Relaxed structures from a DFT study of these cases:
- an O vacancy with added S near the interface of amorphous Al2O3 on amorphous In3GaZn2O8
- an O vacancy near the interface of amorphous Al2O3 on amorphous In3GaZn2O8

They can include metastable forms and reference structures, such as a clean host or a free molecule. Learned potentials proposed many of the starting structures, and made any amorphous part.

A periodic cell (Al52Ga10In30O157SZn20, charge +6), relaxed in r2SCAN:
270
Lattice="11 0 0 0 11 0 0 0 26.1985" pbc="T T T"
O 0.333 10.052 0.226
O 7.532 9.417 0.312
In 8.246 3.478 0.358
O 5.478 7.06 0.398
In 2.525 3.756 0.563
Zn 6.879 0.186 0.788
Zn 3.556 0.362 0.76
O 9.216 5.142 1.009
Ga 5.717 5.229 0.982
O 6.008 3.224 1.13
In 3.491 7.444 1.122
In 9.423 9.133 1.078
O 1.363 7.727 1.21
O 3.84 5.207 1.396
In 0.085 6.043 1.384
Zn 0.059 2.528 1.56
O 9.211 2.243 1.711
O 3.29 9.676 1.721
O 3.308 2.089 1.883
Zn 1.355 9.719 1.945
O 1.041 4.05 2.288
O 9.487 7.486 2.396
O 5.833 0.136 2.454
O 0.871 0.848 2.492
O 8.87 10.544 2.569
O 6.524 5.682 2.695
Zn 8.448 5.771 2.666
In 5.333 2.158 2.752
O 4.071 7.27 3.19
Zn 4.099 5.189 3.349
Ga 10.352 0.194 3.423
Ga 2.312 1.609 3.4
Zn 8.936 2.823 3.492
In 4.349 9.575 3.506
O 0.235 9.504 3.62
O 0.6 6.563 3.716
O 7.209 2.071 3.848
O 9.509 4.576 4.091
Ga 10.223 7.795 4.08
In 7.311 10.777 4.069
O 3.494 0.438 4.247
O 4.694 3.551 4.205
Zn 2.376 7.181 4.231
In 0.671 4.492 4.342
O 6.171 9.018 4.258
In 6.326 6.96 4.459
O 10.109 1.58 4.584
O 2.654 5.353 4.837
O 1.775 2.627 4.864
O 8.515 7.184 4.957
O 2.988 8.79 5.156
Zn 1.205 9.543 5.31
In 6.406 2.936 5.544
O 6.809 5.046 5.633
O 8.807 10.306 5.599
O 6.301 0.624 5.82
O 10.824 8.197 5.911
Zn 4.275 0.612 5.961
In 3.283 3.843 5.987
In 8.905 5.147 6.029
In 9.263 1.165 6.443
O 5.319 7.126 6.353
Zn 1.275 1.563 6.474
O 4.648 2.434 6.64
O 0.113 4.822 6.622
In 8.802 8.489 6.668
O 8.217 3.06 6.772
O 1.391 10.676 6.82
Zn 0.383 6.7 7.045
In 3.909 8.423 7.017
Zn 5.842 5.522 7.239
O 2.208 2.946 7.609
O 9.295 6.57 7.617
O 4.356 10.476 7.636
O 10.768 1.781 7.667
O 1.81 7.891 7.846
In 6.45 10.989 7.773
O 7.239 9.05 7.928
O 4.207 4.788 8.071
Ga 0.988 9.598 8.206
O 8.32 0.729 8.35
In 0.361 3.56 8.463
In 4.024 2.643 8.64
In 7.786 2.85 8.851
O 6.879 4.862 8.918
O 10.261 9.403 8.942
O 5.907 1.741 9.023
Zn 8.65 5.711 9.212
O 4.406 8.222 9.164
In 6.523 8.273 9.631
O 9.574 3.989 9.717
Zn 2.479 7.733 9.716
O 1.941 9.793 9.832
In 4.937 5.284 9.946
In 4.048 10.315 9.85
O 3.206 1.261 10.042
In 9.184 0.019 10.066
O 1.526 3.707 10.33
O 8.543 7.412 10.251
Ga 10.218 8.204 10.385
O 0.647 7.102 10.492
Zn 1.429 0.529 10.585
O 10.708 1.25 10.587
O 6.072 10.129 10.611
O 4.521 3.432 10.784
O 7.942 1.86 10.864
Zn 5.963 1.876 10.992
O 3.346 6.419 10.962
O 6.102 6.644 11.005
In 1.525 5.48 11.321
Ga 2.887 2.754 11.388
In 9.662 2.737 11.569
O 9.855 9.469 11.733
Zn 7.789 7.108 11.986
O 3.843 9.473 12.124
O 1.932 1.471 12.294
In 4.696 7.547 12.251
O 5.206 1.321 12.647
Zn 5.628 10.41 12.622
O 2.553 4.251 12.814
O 10.754 4.448 12.768
O 9.506 6.599 12.863
O 8.342 4.52 13.003
O 6.641 8.255 12.964
O 9.868 1.519 13.391
S 9.591 5.28 13.546
Ga 10.458 9.353 13.472
Ga 0.691 1.219 13.581
In 2.464 9.081 13.62
Al 1.231 4.005 13.931
O 0.643 7.941 13.89
O 5.422 4.048 13.966
O 3.591 7.199 13.961
O 0.888 10.474 14.035
Zn 3.831 5.184 14.094
Ga 5.592 2.125 14.201
Al 7.111 4.254 14.369
O 7.406 2.559 14.64
O 6.148 10.541 14.589
O 1.078 2.547 14.76
In 7.131 8.766 14.843
O 1.257 5.342 14.95
O 9.24 9.613 14.851
In 8.911 1.261 15.301
O 7.278 5.67 15.397
Al 0.655 6.935 15.364
O 3.072 9.308 15.589
O 5.065 1.618 15.912
O 3.991 5.726 16.013
Al 3.661 7.585 16.026
O 5.602 7.634 15.978
O 10.043 7.123 16.101
Al 5.943 0.105 16.268
O 2.869 3.46 16.424
Al 5.699 5.778 16.492
O 1.954 7.059 16.498
Al 9.747 8.888 16.459
Al 1.909 10.281 16.483
O 10.335 2.022 16.61
Al 1.227 2.52 16.629
O 7.694 0.231 16.717
Al 2.231 5.153 16.689
Al 8.44 6.41 16.689
O 2.003 0.953 16.804
O 8.029 8.289 16.772
O 0.303 9.581 16.949
Al 4.378 2.836 17.067
O 0.541 4.186 17.197
O 5.697 4.099 17.251
O 5.389 9.822 17.34
O 8.783 4.879 17.425
Al 9.826 3.456 17.53
Al 6.332 8.243 17.592
O 8.007 2.598 17.804
O 6.796 6.376 17.866
O 4.025 7.691 17.974
Al 7.248 4.107 18.162
O 2.566 10.075 18.195
Al 7.838 0.975 18.387
O 4.131 1.871 18.5
O 2.542 5.251 18.458
Al 4.114 9.374 18.5
O 1.345 2.429 18.749
Al 2.468 0.99 18.824
Al 0.83 9.457 18.782
Al 1.154 4.273 19.124
Al 2.821 6.867 19.07
O 6.387 0.432 19.195
O 1.369 7.85 19.248
O 9.308 0.648 19.308
O 10.059 3.306 19.298
O 6.75 8.448 19.282
O 10.14 8.932 19.259
O 0.799 0.101 19.54
O 10.999 5.576 19.496
Al 10.809 1.699 19.585
Al 7.19 6.732 19.729
O 7.482 4.575 19.845
O 8.906 6.676 19.93
Al 10.675 7.271 19.946
Al 4.996 1.366 20.045
Al 9.395 4.889 20.051
O 4.503 9.379 20.178
Al 9.424 10.167 20.301
Al 6.29 9.839 20.435
O 3.276 0.729 20.477
O 3.521 6.655 20.673
O 5.87 2.702 20.949
O 1.858 4.16 20.878
O 5.976 6.224 20.883
O 7.927 10.083 21.112
O 0.392 1.798 21.278
Al 6.1 4.475 21.315
Al 0.917 0.095 21.502
O 5.543 0.255 21.472
O 1.95 9.675 21.501
Al 3.699 10.223 21.597
O 9.747 4.607 21.744
Al 2.913 5.353 21.673
O 0.07 7.31 21.668
O 10.368 10.306 21.748
Al 4.929 7.386 21.784
O 6.185 8.658 22.014
Al 1.337 2.983 22.099
O 4.349 4.451 22.236
Al 6.471 1.563 22.295
Al 1.638 8.067 22.413
Al 0.1 5.678 22.605
O 3.582 8.376 22.602
O 8.137 2.123 22.661
Al 7.56 9.47 22.735
O 7.141 4.714 22.807
O 1.895 6.242 22.797
Al 8.702 3.844 22.939
O 2.719 2.294 22.99
O 0.655 3.99 23.31
O 0.964 0.312 23.426
O 3.913 10.83 23.364
Al 4.104 3.244 23.498
O 8.992 8.817 23.54
Al 10.452 9.943 23.473
O 5.101 6.637 23.57
O 7.047 10.995 23.633
O 5.548 2.231 23.69
Al 2.578 0.778 23.906
O 0.719 8.716 23.892
O 10.019 5.814 24.01
Al 6.513 5.737 24.134
Al 4.118 7.982 24.236
Al 8.442 1.332 24.269
Al 5.379 10.815 24.371
Al 9.281 7.299 24.499
O 9.8 0.259 24.61
O 9.259 3.312 24.572
O 7.541 7.041 24.816
O 5.39 9.098 24.837
Al 10.951 3.993 24.914
O 3.979 3.35 25.267
Al 0.45 0.643 25.413
O 2.804 7.981 25.364
O 6.454 4.571 25.464
O 2.261 0.645 25.587
Al 5.659 2.576 25.582
O 7.415 1.738 25.672
Al 1.008 8.37 25.654
O 0.394 2.406 25.817
Al 6.56 8.173 25.803
O 5.149 0.748 25.873
O 10.258 7.731 25.896
O 1.003 4.992 25.954

A periodic cell (Al52Ga10In30O157SZn20, charge +6), relaxed in HSE06:
270
Lattice="11 0 0 0 11 0 0 0 26.1985" pbc="T T T"
O 0.294 9.988 0.229
O 7.521 9.418 0.311
In 8.248 3.47 0.385
O 5.453 7.095 0.395
In 2.561 3.767 0.602
Zn 3.565 0.343 0.747
Zn 6.861 0.186 0.763
Ga 5.726 5.266 0.972
O 6.024 3.244 1.126
O 9.178 5.132 1.056
In 3.473 7.447 1.109
In 9.397 9.084 1.059
O 1.338 7.665 1.17
In 0.052 6.002 1.337
O 3.856 5.218 1.392
Zn 0.088 2.476 1.569
O 9.235 2.244 1.714
O 3.276 9.658 1.728
O 3.313 2.072 1.886
Zn 1.342 9.671 1.934
O 1.041 4.04 2.273
O 5.833 0.15 2.447
O 9.513 7.471 2.384
O 0.878 0.815 2.5
O 8.88 10.495 2.577
In 5.356 2.165 2.73
O 6.505 5.716 2.703
Zn 8.443 5.776 2.713
O 4.04 7.276 3.169
Zn 4.134 5.193 3.348
Ga 10.357 0.153 3.418
Ga 2.323 1.573 3.401
Zn 8.959 2.788 3.506
In 4.326 9.55 3.509
O 0.253 9.478 3.626
O 0.603 6.546 3.737
O 7.213 2.067 3.843
O 9.526 4.548 4.115
Ga 10.239 7.782 4.072
In 7.305 10.769 4.053
O 4.706 3.527 4.187
Zn 2.383 7.152 4.243
O 6.156 9.019 4.23
O 3.472 0.394 4.261
In 0.683 4.489 4.324
In 6.342 6.974 4.473
O 10.111 1.524 4.588
O 1.77 2.611 4.845
O 2.669 5.317 4.826
O 8.512 7.175 4.93
O 2.992 8.758 5.179
Zn 1.211 9.515 5.332
In 6.414 2.932 5.53
O 6.821 5.033 5.634
O 8.763 10.297 5.62
O 6.309 0.625 5.806
O 10.797 8.191 5.912
Zn 4.3 0.611 5.95
In 3.277 3.799 5.957
In 8.91 5.118 6.034
In 9.263 1.149 6.444
O 5.344 7.13 6.353
Zn 1.266 1.556 6.479
O 4.664 2.441 6.629
O 0.118 4.822 6.64
In 8.776 8.467 6.645
O 8.21 3.037 6.767
O 1.364 10.668 6.828
Zn 0.368 6.704 7.048
In 3.926 8.41 7.021
Zn 5.848 5.509 7.237
O 2.224 2.935 7.596
O 9.26 6.555 7.59
O 4.387 10.464 7.616
O 10.756 1.802 7.656
In 6.474 10.987 7.745
O 1.81 7.888 7.852
O 7.258 9.057 7.951
O 4.226 4.783 8.088
Ga 1.001 9.587 8.218
O 8.328 0.722 8.351
In 0.377 3.561 8.453
In 4.046 2.656 8.63
In 7.795 2.842 8.846
O 6.887 4.84 8.926
O 5.917 1.729 9.009
O 10.29 9.404 8.975
O 4.41 8.236 9.142
Zn 8.648 5.705 9.21
In 6.515 8.302 9.645
O 9.587 3.973 9.707
Zn 2.495 7.746 9.725
O 1.973 9.809 9.823
In 4.059 10.335 9.804
In 9.237 0.025 10.036
O 3.226 1.275 10.03
In 4.951 5.284 9.953
O 8.548 7.407 10.248
O 1.548 3.74 10.304
Ga 10.22 8.197 10.408
O 0.662 7.111 10.517
Zn 1.46 0.531 10.606
O 10.728 1.247 10.603
O 6.017 10.118 10.641
O 7.961 1.856 10.844
O 4.529 3.439 10.777
Zn 5.978 1.868 10.987
O 3.366 6.427 10.964
O 6.089 6.675 10.976
In 1.551 5.492 11.315
Ga 2.889 2.777 11.367
In 9.665 2.725 11.562
O 9.853 9.466 11.738
Zn 7.793 7.08 11.979
O 3.822 9.452 12.174
O 1.933 1.515 12.288
In 4.706 7.553 12.268
O 5.227 1.356 12.662
Zn 5.544 10.439 12.656
O 2.539 4.272 12.808
O 10.739 4.425 12.783
O 9.537 6.574 12.827
O 8.344 4.538 13.027
O 6.646 8.159 13.014
O 9.883 1.549 13.405
S 9.605 5.278 13.536
Ga 10.457 9.344 13.473
Ga 0.703 1.223 13.58
In 2.455 9.048 13.659
Al 1.23 4.001 13.932
O 0.637 7.938 13.923
O 5.428 4.071 13.985
O 3.602 7.191 13.972
O 0.892 10.468 13.973
Zn 3.82 5.189 14.118
Ga 5.595 2.159 14.216
Al 7.115 4.276 14.387
O 7.408 2.583 14.646
O 6.135 10.519 14.599
O 1.109 2.541 14.762
O 9.242 9.587 14.849
In 7.132 8.762 14.851
O 1.26 5.334 14.954
In 8.914 1.309 15.305
O 7.284 5.676 15.424
Al 0.653 6.919 15.383
O 3.063 9.298 15.615
O 5.077 1.625 15.919
O 3.997 5.725 16.039
O 5.603 7.632 16
O 10.045 7.119 16.121
Al 3.663 7.577 16.053
Al 5.95 0.108 16.269
O 2.882 3.459 16.439
Al 5.705 5.783 16.508
O 1.955 7.041 16.51
Al 9.758 8.882 16.452
Al 1.919 10.279 16.515
O 10.341 2.047 16.597
Al 1.24 2.524 16.634
O 7.7 0.261 16.7
Al 2.239 5.148 16.708
Al 8.44 6.418 16.709
O 2.005 0.952 16.816
O 8.034 8.296 16.774
O 0.31 9.581 16.952
Al 4.39 2.839 17.083
O 0.557 4.188 17.198
O 5.707 4.104 17.264
O 5.398 9.825 17.343
O 8.797 4.891 17.444
Al 9.841 3.469 17.53
Al 6.34 8.248 17.597
O 8.021 2.616 17.806
O 6.805 6.381 17.876
O 4.015 7.697 17.989
Al 7.259 4.121 18.167
O 2.573 10.083 18.215
Al 7.843 0.992 18.377
O 4.136 1.879 18.514
O 2.542 5.251 18.476
Al 4.123 9.378 18.501
Al 2.477 1.001 18.837
O 1.352 2.434 18.754
Al 0.832 9.463 18.791
Al 1.145 4.277 19.129
Al 2.812 6.87 19.08
O 6.392 0.453 19.181
O 9.313 0.657 19.294
O 10.08 3.314 19.287
O 1.366 7.857 19.25
O 6.735 8.45 19.288
O 10.142 8.939 19.252
O 0.799 0.108 19.539
O 10.993 5.589 19.471
Al 10.815 1.706 19.581
Al 7.188 6.735 19.737
O 7.481 4.599 19.846
O 8.905 6.686 19.922
Al 10.669 7.277 19.933
Al 9.394 4.898 20.027
Al 5.011 1.383 20.057
O 4.505 9.406 20.179
Al 9.423 10.176 20.283
Al 6.286 9.863 20.428
O 3.284 0.741 20.487
O 3.507 6.663 20.688
O 1.843 4.177 20.893
O 5.97 6.239 20.894
O 5.873 2.735 20.959
O 7.928 10.082 21.09
O 0.398 1.8 21.273
Al 6.115 4.496 21.336
Al 0.906 0.098 21.497
O 5.581 0.295 21.466
O 1.935 9.68 21.489
Al 3.68 10.232 21.582
O 9.783 4.576 21.692
Al 2.902 5.365 21.694
O 0.065 7.317 21.651
O 10.356 10.317 21.734
Al 4.92 7.406 21.786
O 6.164 8.691 22.014
Al 1.315 2.997 22.099
Al 6.506 1.613 22.302
O 4.335 4.463 22.266
Al 1.619 8.069 22.399
Al 0.059 5.682 22.579
O 3.556 8.391 22.593
O 8.142 2.232 22.71
Al 7.54 9.511 22.717
O 7.143 4.768 22.824
O 1.855 6.241 22.805
O 2.683 2.313 23.024
Al 8.767 4.011 23.023
O 0.612 3.988 23.32
O 3.913 10.854 23.326
O 0.954 0.304 23.414
Al 10.424 9.941 23.45
Al 4.09 3.243 23.509
O 8.96 8.839 23.52
O 7.057 0.036 23.612
O 5.075 6.675 23.57
O 5.529 2.226 23.695
O 9.784 5.803 23.832
Al 2.567 0.766 23.891
O 0.69 8.714 23.876
Al 6.479 5.771 24.137
Al 4.099 8.028 24.226
Al 8.476 1.398 24.269
Al 5.382 10.874 24.33
Al 9.216 7.309 24.446
O 9.797 0.258 24.596
O 9.305 3.297 24.631
O 7.491 7.082 24.814
O 5.365 9.151 24.826
Al 0.033 3.787 24.945
O 3.971 3.342 25.281
Al 0.461 0.544 25.398
O 2.786 7.985 25.354
O 6.435 4.603 25.465
O 2.268 0.512 25.56
Al 5.665 2.593 25.579
Al 0.98 8.336 25.629
O 7.417 1.762 25.666
O 0.448 2.282 25.836
O 10.233 7.674 25.84
Al 6.521 8.211 25.788
O 5.153 0.764 25.863
O 0.972 4.897 25.946

A periodic cell (Al52Ga10In30O157SZn20, charge +5, net moment 1 μB), relaxed in HSE06:
270
Lattice="11 0 0 0 11 0 0 0 26.1985" pbc="T T T"
O 0.297 9.998 0.213
O 7.523 9.427 0.3
In 8.242 3.478 0.389
O 5.445 7.093 0.395
In 2.543 3.741 0.623
Zn 3.578 0.33 0.744
Zn 6.893 0.2 0.784
Ga 5.712 5.26 0.981
O 6.013 3.233 1.137
O 9.167 5.136 1.06
In 3.457 7.438 1.101
In 9.397 9.099 1.059
O 1.327 7.67 1.158
O 3.841 5.206 1.39
In 0.047 5.995 1.355
Zn 0.069 2.406 1.592
O 9.207 2.237 1.71
O 3.272 9.653 1.726
O 3.314 2.04 1.888
Zn 1.334 9.695 1.927
O 1.038 3.966 2.273
O 9.483 7.465 2.353
O 5.851 0.131 2.451
O 0.866 0.761 2.546
O 8.866 10.505 2.571
In 5.351 2.142 2.749
O 6.484 5.705 2.71
Zn 8.426 5.759 2.729
O 4.028 7.261 3.153
Zn 4.136 5.181 3.349
Ga 2.337 1.524 3.403
Ga 10.323 0.099 3.503
Zn 8.94 2.756 3.511
In 4.322 9.526 3.506
O 0.588 6.48 3.635
O 0.237 9.428 3.599
O 7.194 2.033 3.875
Ga 10.238 7.73 4.023
O 9.504 4.524 4.106
In 7.297 10.751 4.093
O 4.716 3.522 4.19
Zn 2.355 7.109 4.2
O 3.566 0.411 4.26
In 0.664 4.437 4.321
O 6.142 9.003 4.262
In 6.325 6.946 4.505
O 10.102 1.533 4.607
O 1.771 2.567 4.825
O 2.646 5.284 4.811
O 8.499 7.122 4.885
O 2.946 8.73 5.123
Zn 1.167 9.462 5.322
O 8.903 10.268 5.505
In 6.439 2.903 5.58
O 6.817 5.013 5.665
O 10.806 8.094 5.839
O 6.441 0.604 5.947
In 3.28 3.742 5.914
Zn 4.405 0.58 5.968
In 8.915 5.081 6.046
O 5.237 7.05 6.328
In 9.225 1.114 6.465
Zn 1.252 1.513 6.454
O 4.686 2.429 6.639
O 0.123 4.775 6.591
In 8.809 8.441 6.564
O 8.239 3.043 6.788
O 1.328 10.624 6.796
In 3.852 8.387 6.974
Zn 0.35 6.65 7.052
Zn 5.812 5.467 7.26
O 2.241 2.879 7.543
O 10.758 1.761 7.647
O 9.289 6.543 7.579
O 4.349 10.415 7.572
O 7.206 8.953 7.711
O 1.737 7.868 7.833
In 6.448 10.949 7.951
O 4.222 4.763 8.16
Ga 0.981 9.592 8.223
O 8.345 0.702 8.383
In 0.421 3.512 8.44
In 4.04 2.666 8.653
In 7.841 2.877 8.873
O 5.964 1.832 9.034
O 6.893 4.904 8.951
O 10.274 9.438 8.977
O 4.287 8.137 9.079
Zn 8.683 5.711 9.232
In 6.409 8.142 9.341
O 9.648 3.997 9.637
Zn 2.409 7.631 9.695
O 1.939 9.794 9.819
In 4.017 10.274 9.773
O 3.297 1.248 10.032
In 4.947 5.268 10.03
In 9.255 0.086 10.09
O 6.092 10.107 10.081
O 1.745 3.71 10.187
O 8.552 7.416 10.234
Ga 10.219 8.206 10.362
O 0.61 7.071 10.532
Zn 1.514 0.568 10.59
O 10.779 1.267 10.632
O 8.044 1.94 10.883
O 4.615 3.419 10.86
Zn 6.036 1.901 11.018
O 3.272 6.367 10.991
O 6.05 6.798 10.954
In 1.417 5.361 11.342
Ga 2.956 2.792 11.433
In 9.777 2.803 11.621
O 9.71 9.428 11.741
Zn 7.668 7.856 11.831
O 3.748 9.53 12.129
In 4.587 7.602 12.169
O 2.021 1.467 12.301
O 0.006 4.209 12.538
O 5.346 1.345 12.72
O 2.649 4.21 12.847
O 6.355 8.673 12.899
Zn 5.353 10.46 12.949
O 8.345 4.866 13.045
S 9.399 5.964 13.294
O 9.899 1.411 13.399
O 8.618 7.254 13.498
Ga 10.382 9.39 13.474
Ga 0.734 1.214 13.552
In 2.377 9.003 13.629
Al 1.189 3.972 13.838
O 3.591 7.223 13.945
O 0.515 7.902 13.863
O 0.876 10.438 13.928
O 5.502 4.099 14.014
Zn 3.838 5.16 14.094
Ga 5.713 2.206 14.262
Al 7.194 4.358 14.366
O 7.536 2.663 14.611
O 1.111 2.528 14.748
In 7.111 8.766 14.814
O 6.168 10.578 14.763
O 1.235 5.29 14.918
O 9.228 9.695 14.89
In 8.961 1.265 15.286
Al 0.607 6.867 15.327
O 7.284 5.677 15.505
O 3.04 9.31 15.576
O 5.164 1.698 15.971
O 3.998 5.74 16.005
Al 3.643 7.585 16.007
O 5.604 7.656 15.985
O 10.043 7.14 16.142
Al 6 0.17 16.403
O 2.88 3.467 16.444
O 1.931 7.044 16.435
Al 9.754 8.911 16.449
Al 5.697 5.8 16.517
Al 1.924 10.292 16.508
O 10.34 2.055 16.619
Al 1.23 2.535 16.596
Al 2.219 5.151 16.664
Al 8.44 6.449 16.733
O 7.757 0.306 16.77
O 2.004 0.966 16.826
O 8.029 8.319 16.765
O 0.308 9.61 16.955
Al 4.391 2.882 17.1
O 0.548 4.197 17.194
O 5.683 4.152 17.328
O 5.395 9.84 17.388
Al 9.829 3.485 17.535
O 8.816 4.944 17.512
Al 6.35 8.274 17.593
O 8.027 2.677 17.84
O 6.793 6.416 17.901
O 3.988 7.701 17.966
Al 7.254 4.178 18.189
O 2.573 10.095 18.211
Al 7.876 1.054 18.411
O 2.525 5.27 18.445
O 4.134 1.899 18.518
Al 4.109 9.369 18.509
Al 2.479 1.022 18.826
O 1.363 2.453 18.773
Al 0.827 9.488 18.781
Al 1.133 4.293 19.108
Al 2.798 6.876 19.065
O 6.4 0.5 19.17
O 1.363 7.881 19.242
O 9.326 0.704 19.34
O 10.103 3.343 19.295
O 6.74 8.479 19.291
O 10.14 8.968 19.257
O 0.804 0.124 19.548
O -0.001 5.62 19.474
Al 10.836 1.735 19.59
Al 7.188 6.769 19.748
O 7.481 4.628 19.875
O 8.905 6.716 19.939
Al 10.67 7.304 19.934
Al 9.4 4.926 20.02
Al 5.011 1.41 20.054
O 4.504 9.411 20.185
Al 9.429 10.203 20.291
Al 6.287 9.885 20.423
O 3.289 0.754 20.484
O 3.499 6.678 20.677
O 1.839 4.198 20.892
O 5.966 6.265 20.9
O 5.869 2.758 20.966
O 7.928 10.103 21.089
O 0.403 1.815 21.289
Al 6.124 4.519 21.337
Al 0.909 0.114 21.502
O 5.586 0.316 21.456
O 1.94 9.698 21.498
Al 3.683 10.253 21.578
O 9.789 4.593 21.688
Al 2.9 5.382 21.689
O 0.069 7.338 21.652
O 10.36 10.33 21.743
Al 4.914 7.428 21.783
O 6.16 8.712 22.016
Al 1.319 3.019 22.1
Al 6.502 1.633 22.306
O 4.332 4.483 22.272
Al 1.621 8.084 22.4
Al 0.059 5.697 22.576
O 3.552 8.399 22.596
O 8.139 2.252 22.711
Al 7.538 9.528 22.714
O 7.144 4.785 22.832
O 1.854 6.254 22.805
O 2.687 2.328 23.022
Al 8.774 4.037 23.026
O 0.612 4.001 23.33
O 3.923 10.868 23.323
O 0.962 0.317 23.425
Al 4.088 3.262 23.517
O 8.952 8.847 23.516
Al 10.418 9.944 23.453
O 7.053 0.05 23.61
O 5.074 6.686 23.571
O 5.528 2.245 23.699
O 9.771 5.816 23.821
Al 2.578 0.782 23.891
O 0.69 8.725 23.875
Al 6.471 5.778 24.146
Al 4.097 8.033 24.228
Al 8.479 1.417 24.267
Al 5.387 10.875 24.337
Al 9.205 7.318 24.446
O 9.795 0.269 24.587
O 9.307 3.308 24.632
O 7.485 7.086 24.822
O 5.361 9.155 24.831
Al 0.036 3.785 24.958
O 3.96 3.34 25.29
O 2.78 7.988 25.348
Al 0.47 0.547 25.381
O 6.421 4.605 25.473
O 2.28 0.524 25.56
Al 5.658 2.593 25.588
Al 0.972 8.341 25.628
O 7.418 1.771 25.663
O 0.446 2.277 25.845
O 10.224 7.691 25.83
Al 6.515 8.215 25.798
O 5.162 0.765 25.865
O 0.965 4.898 25.961
